{"compound": "hexagonal 4H polymorph of NdAlO3", "system": "stress-free", "method": "HSE06 on r2SCAN+rVV10 geometries", "remark": "not checked against measurements; the 4H hexagonal cell's phonons weren't tested", "energy relative to perovskite [meV per formula unit]": 460.9}
{"compound": "gaseous RuF(CO)", "system": "name: carbonylfluororuthenium", "method": "binary-encounter-Bethe (BEB) theory on Hartree-Fock orbitals with an ωB97M-V threshold", "remark": "not checked against measurements; its ionization threshold is unsure; Hartree-Fock's electronic state may differ from DFT's", "total electron-impact ionization cross section at the peak [Å²]": 8.54, "incident electron energy at maximum ionization cross section [eV]": 96}
{"compound": "CF4 on Co(0001)", "method": "rev-vdW-DF2", "change in zero-point vibrational energy (ZPVE) upon adsorption [eV]": 0.02, "Bader charge on the adsorbate (net) [e]": -0.04, "adsorbate-induced work function change, one adsorbate per 0.85 nm² [eV]": -0.09, "highest harmonic wavenumber of the adsorbate [cm-1]": 1191}
{"compound": "V_O + 2 F near the a-HfO2/a-In2O3 interface", "system": "6.5 Å into the amorphous In2O3 from interface 1", "method": "HISS", "remark": "one site in one model; shallow levels aren't counted", "stable charge state at the VBM of amorphous In2O3 [e]": 1, "defect charge state with the Fermi level at the conduction band edge of amorphous In2O3 [e]": 0.00}
{"compound": "gaseous Ru(cod)", "system": "name: (1,5-cyclooctadiene)ruthenium", "method": "ωB97M-V without VV10//ωB97X-D3(BJ)", "μ [D]": 1.85}
{"compound": "the gas-phase abstraction ZrF4 + SiH3 → ZrF3 + SiH3F", "method": "transition-state theory with Eckart tunneling on PBE0-D3(BJ)//ωB97X-D3(BJ)", "remark": "not checked against measurements", "log10(k∞/cm³ molecule⁻¹ s⁻¹) at 100 °C": -17.4, "log10(k∞/cm³ molecule⁻¹ s⁻¹) at 200 °C": -16.4, "log10(k∞/cm³ molecule⁻¹ s⁻¹) at 300 °C": -15.7, "log10(k∞/cm³ molecule⁻¹ s⁻¹) at 400 °C": -15.2}
{"compound": "CoSi2 (cobalt disilicide)", "system": "(1 1 3) surface plane, fluorite structure, unreconstructed, terrace ending in a whole Si-Co-Si layer, vicinal to (111), lowest-energy edge termination in PBEsol at midway chemical potentials, whose least coordinated atom is Si with 5 neighbours, with 1 more Si atom per period than the crystal and its terraces would have", "method": "LDA on rescaled PBEsol geometries", "remark": "not checked against measurements", "workfunction [eV]": 4.85}
{"compound": "amorphous SiO2 surface at a coverage of 4.1 OH per nm²", "system": "C atom (in C4H8O; bonded to 3 H and C) of reacted butanal (inserted into a surface Si-O bond), coverage 0.69 per nm²", "method": "r2SCAN on r2SCAN+rVV10 geometries", "remark": "one small patch, and a learned potential made the glass; the surface is metastable, as it has a lower form; other products may be lower", "Bader effective charge of carbon in the ground state [e]": 0.05, "C Bader charge (core-hole state, incl. hole charge) [e]": -1.09, "increase in the adsorbate's Bader electron population with the core hole (an overestimate of the charge transfer)": 0.08}
{"compound": "Ga-Zn-O in the amorphous phase (Ga:Zn at. ratio 5:1)", "system": "O atom (bonded to 3 Ga at 1.87 to 1.96 Å), defect-free, quenched sample 1", "method": "LAK on r2SCAN geometries", "remark": "such values missed their lab check; a learned potential made the glass", "C_Q(¹⁷O) [MHz]": 5.16}
{"compound": "vitreous ZrO2", "system": "one He atom", "method": "r2SCAN+rVV10", "remark": "not checked against measurements; a learned potential made the glass", "gas permeation barrier, taken as the maximum insertion energy along the easiest path through the glass with respect to the free gas (median of 5 supercells) [eV]": 1.93, "permeation barrier height ΔE‡ + ΔZPE (highest point of the easiest path through the glass minus the free gas, median of 5 cells) [eV]": 2.00, "activation energy for diffusion, from the most stable site to the top of the easiest path through the glass (median of 5 cells) [eV]": 1.74, "E_diff incl. ZPE (top of easiest path through the glass vs. lowest site, median of 5 cells) [eV]": 1.74}
{"compound": "WO(OH)(ads) → WO2(ads) + H(ads) on the W(110) surface", "method": "harmonic transition-state theory on r2SCAN+rVV10//rev-vdW-DF2", "remark": "the same calculation in rev-vdW-DF2 missed its lab check on barriers", "200 °C forward rate constant, log10(k/s⁻¹)": 6.8, "300 °C forward rate constant, log10(k/s⁻¹)": 7.9, "400 °C forward rate constant, log10(k/s⁻¹)": 8.7, "log10 of the backward rate constant in site⁻¹ s⁻¹ at 300 °C and unit coverages": 0.1}
{"compound": "Pb3Pd5", "space_group": "C2/c", "system": "r2SCAN structure, axes c < b < a", "method": "LAK", "resistivity scaling figure of merit ρλ (constant-λ approximation, from orientation-averaged σ) [×10⁻¹⁶ Ω m²]": 17.9}
{"compound": "gas-phase protolytic ligand exchange between TaF5 and (CH3)2NNH2 forming Ta(CH3N(CH3)NH)F4 and HF", "method": "transition-state theory with Eckart tunneling on ωB97M-V//ωB97X-D3(BJ)", "remark": "this method missed its lab check on rates; the pair may be trapped as a complex", "log10(k∞/cm³ molecule⁻¹ s⁻¹) at 100 °C": -15.7, "log10(k∞/cm³ molecule⁻¹ s⁻¹) at 200 °C": -15.6, "log10(k∞/cm³ molecule⁻¹ s⁻¹) at 300 °C": -15.5, "log10(k∞/cm³ molecule⁻¹ s⁻¹) at 400 °C": -15.4}
{"compound": "clean Si(001)-2×1 with −3.0% in-plane biaxial strain", "system": "reaction Ge (second layer) + Si (top layer) → Ge (top layer) + Si (second layer) (direct exchange between the top two layers; the two bonded atoms swap places directly, with no adatom or vacancy to help), 2.22 nm² cell", "method": "transition-state theory on r2SCAN+rVV10", "remark": "not checked against measurements; a bare dimer is flat rather than buckled in some state", "base-10 logarithm of the barrier-crossing rate constant in s⁻¹ at 400 °C": 3.1, "base-10 logarithm of the barrier-crossing rate constant in s⁻¹ at 600 °C": 5.5, "base-10 logarithm of the barrier-crossing rate constant in s⁻¹ at 800 °C": 7.1, "base-10 logarithm of the barrier-crossing rate constant in s⁻¹ at 1000 °C": 8.1}
{"compound": "beta-Ga2O3 (C2/m) containing 1.6×10²¹ tungsten atoms per cubic centimeter in place of 4.17% of its gallium atoms", "system": "periodic array of neutral dopants, site beside 6 O, at the undoped r2SCAN lattice, site symmetry m, no spin-orbit coupling", "method": "TASK on r2SCAN geometries", "remark": "not checked against measurements", "mean energy of the minority-spin W d level in the conduction band (above the valence band edge) [eV]": 7.26, "bottom of the minority-spin W d level in the conduction band (above the valence band edge) [eV]": 6.86, "top of the minority-spin W d level in the conduction band (above the valence band edge) [eV]": 7.64, "electron filling of the minority-spin tungsten d level within the conduction band [%]": 0.0, "share on W of the minority-spin W d level in the conduction band [%]": 56}
{"compound": "removal of H2O from gaseous WOCl4(OH2) to leave WOCl4", "method": "ωB97M-V//ωB97X-D3(BJ)", "remark": "not checked against measurements", "bond dissociation energy (BDE) at 0 K [eV]": 0.64}
{"compound": "Si DB with three O nearest neighbours near the interface of SiO2/4H-SiC, polar faces", "system": "4.6 Å into the amorphous SiO2 from interface 1, the Si face, (0001), of 4H-SiC against SiO2, total charge 0, reaction: Si• + HCl → Si-Cl + H", "method": "hybrid DFT (HSE06)", "remark": "one path at one site in one model; not checked against measurements", "reaction energy ΔEr (EFS − EIS) [eV]": -0.19}
{"compound": "amorphous In-Ga-Zn-O (In:Ga:Zn = 1:2:1)", "system": "O atom (bonded to 1 In and 2 Ga at 1.82 to 2.13 Å), defect-free, quenched sample 2", "method": "HSE06 on r2SCAN geometries", "remark": "such values missed their lab check; a learned potential made the glass", "C_Q(¹⁷O) [MHz]": 5.04}
{"compound": "3C-SiC (F-43m) with P on 3.7% of the Si sites (1.8×10²¹ cm⁻³)", "system": "periodic array of neutral dopants, at the undoped r2SCAN lattice, no spin-orbit coupling", "method": "DFT (r2SCAN)", "remark": "the same calculation in HSE06 missed its lab check", "εF − εv [eV]": 2.397, "conduction-electron optical mass m_opt [mₑ]": 0.385, "ωp (unscreened) [eV]": 2.53}
{"compound": "RhTi2", "space_group": "I4/mmm", "method": "LAK", "remark": "not checked against measurements", "(ρ₀λ)_a, constant mean free path [×10⁻¹⁶ Ω m²]": 13.2, "ρ₀λ product along c (constant mean free path approximation) [×10⁻¹⁶ Ω m²]": 23.1, "(ρ₀λ)_avg, average over transport directions, constant mean free path [×10⁻¹⁶ Ω m²]": 15.4}
{"compound": "gas-phase reaction Si(OMe)3(OEt) → SiH(OMe)3 + MeCHO", "method": "ωB97M(2)//PBE0-D3(BJ)", "remark": "not checked against measurements", "ΔH‡ (298 K), one step [kJ mol⁻¹]": 305.0}
{"compound": "the gas-phase dissociative ionization e⁻ + Ti(SiH3)(OMe)3 → Ti(SiH3)(OMe)2⁺ (rearranged) + OCH3 + 2 e⁻", "method": "B2GP-PLYP-D3(BJ)//ωB97X-D3(BJ)", "remark": "not checked against measurements; a ground state's spin is unsure", "0 K thermochemical threshold energy [eV]": 11.20}
{"compound": "Si(100) 2×1 with both atoms of every dimer bearing one Cl", "system": "etch step (*Si)2(*SiCl)Si• + BCl3(g) → (*Si)2(*SiCl)SiCl + BCl2(g) (the dangling bond taking Cl from BCl3), 1.18 nm² cell", "method": "HSE06-D3(BJ)//r2SCAN+rVV10 with a ωB97M-V cluster correction", "remark": "r2SCAN+rVV10 missed its lab check on barriers; semilocal DFT tends to lower or remove radicals' barriers", "intrinsic activation energy (relative to the adsorbed reactant) [eV]": 1.28, "apparent activation barrier relative to the separated reactants [eV]": 0.93, "reverse barrier height referenced to the adsorbed products [eV]": 0.23, "highest overall barrier between any state and a later state, with the desorption step counted [eV]": 1.28}
{"compound": "single Sc atom on freestanding pristine monolayer 1T-ZrS2", "system": "where it lands, in a periodic sheet of 48 atoms", "method": "r2SCAN+rVV10", "remark": "the spin state depends on the k-mesh", "energy of the highest occupied state referenced to the atom-side vacuum level [eV]": -4.66, "E_LUMO − E_vac (atom side) [eV]": -4.40}
{"compound": "gaseous GaH2(NEtMe)⁺", "system": "doublet, cation of: (ethylmethylamido)dihydridogallium", "method": "ωB97X-D3(BJ)", "center-to-ligand Ga-H separation [angstrom]": 1.540, "Ga–N distance [angstrom]": 1.995, "H–Ga–H valence angle [deg]": 141, "minimum bond angle θ(H–Ga–N) [deg]": 109, "maximum H–Ga–N valence angle [deg]": 110}
{"compound": "aqueous oxidation of the Si-H bond of Si(OSiH3)3-H (a cluster model of silicon's native oxide) by H2O2 with HCl", "system": "3 further explicit waters, etchant at 1 mol/L, its parts already together, multistep oxidation", "method": "r2SCAN-D4/SMD//B3LYP-D4", "remark": "this method missed its lab check", "Gibbs free energy of activation ΔG‡ at 25 °C for the greatest climb from the reactants or any previously reached minimum [kJ mol⁻¹]": 85.1, "decadic logarithm of the Eyring–Polanyi rate per bond in s⁻¹ at 25 °C with the pre-formed etchant complex at 1 mol dm⁻³": -2.1}
{"compound": "gas-phase dissociative ionization e⁻ + Ir(PMe3) → Ir + PMe3⁺ + 2 e⁻", "method": "ωB97M-V//ωB97X-D3(BJ)", "remark": "not checked against measurements; unsure, as CCSD(T) disagrees; includes a large, rough spin-orbit shift", "0 K thermochemical threshold energy [eV]": 10.33}
{"compound": "NH adsorbed on Al/Ni-terminated NiAl(110)", "system": "0.94 nm² cell", "method": "optB88-vdW//rev-vdW-DF2", "remark": "not checked against measurements; the surface itself rearranges", "E_f per adsorbate at 10.7 nm⁻² (average, referenced to NH3(g) and H2(g)) [eV]": -0.38, "E_f per adsorbate at 12.8 nm⁻² (average, referenced to NH3(g) and H2(g)) [eV]": -0.19}
{"compound": "gas-phase reaction Ga(GeH3)Cl2 → GaCl2 + GeH3", "method": "a collision-limit estimate on CCSD(T)//PBE0-D3(BJ)", "remark": "not checked against measurements", "log₁₀ of the upper-bound high-pressure-limit rate coefficient in s⁻¹ at 200 °C": -13.7, "log₁₀ of the upper-bound high-pressure-limit rate coefficient in s⁻¹ at 300 °C": -8.2, "log₁₀ of the upper-bound high-pressure-limit rate coefficient in s⁻¹ at 400 °C": -4.4}
{"compound": "monoclinic (P21/c) ZrO2 with In on 3.12% of the cation sites and Nb on 3.12% of the cation sites", "system": "stress-free, one quasi-random Zr30InNbO64 cell", "method": "r2SCAN+rVV10", "average dynamical charge of In, Born (transverse) [e]": 3.72, "average dynamical charge of Zr, Born (transverse) [e]": 5.31, "average dynamical charge of Nb, Born (transverse) [e]": 6.25, "average dynamical charge of O, Born (transverse) [e]": -2.65}
{"compound": "polar o-ZrO2 with 3.12% of the cations replaced by Ba and 1.56% of the O sites left vacant as compensation", "system": "(001) film at -3% biaxial strain, one quasi-random Zr31BaO63 cell, lowest unconstrained path found for polarization reversal in 32 formula units", "method": "DFT (r2SCAN)", "remark": "not checked against measurements; the path passes a structure below both polar states", "ferroelectric switching barrier [meV per formula unit]": 22.2}
{"compound": "Al3 cluster on Pt(111)", "system": "lowest form found, unreacted with the surface", "method": "DFT-PBEsol", "remark": "the same calculation in r2SCAN+rVV10 missed its lab check", "energy released per atom when isolated adatoms aggregate into the cluster (positive if exothermic) [eV]": -0.07, "adatom detachment energy (one atom, final state an isolated adatom) [eV]": -0.10, "formation energy per atom relative to the bulk metal [eV]": -1.31, "binding energy per atom relative to free atoms (positive = bound) [eV]": 5.11}